DFT results

bare Ru(0001) versus amorphous SiO2 with 4.1 OH per nm², initial uptake of (benzene)(1,3-cyclohexadiene)ruthenium after the inhibitor acetylacetone (enol) (100 Pa; a full layer wherever it stays), precursor at 10 Pa | transition-state theory on optB88-vdW//r2SCAN+rVV10 (no better than guessing on published processes) (remark: r2SCAN+rVV10 missed its lab check on sticking probabilities; first steps on ideal surfaces, not a film's selectivity; one patch of a glass that a learned potential made; the limits are for a further step that takes 1 s or no time; the slab has a lower form; this approach missed its lab check on selectivity; uptake on Ru(0001) may be too high; uptake on SiO2 may be too low) | minimum log10 ratio of the uptake rate on Ru(0001) to that on SiO₂ at 150 °C: -4.9 | minimum log10 ratio of the uptake rate on Ru(0001) to that on SiO₂ at 250 °C: -4.4 | minimum log10 ratio of the uptake rate on Ru(0001) to that on SiO₂ at 350 °C: -3.7 | upper end of the range of log10(rate on Ru(0001) / rate on SiO₂) for uptake at 150 °C: -3.8 | upper end of the range of log10(rate on Ru(0001) / rate on SiO₂) for uptake at 250 °C: -0.4 | upper end of the range of log10(rate on Ru(0001) / rate on SiO₂) for uptake at 350 °C: 1.9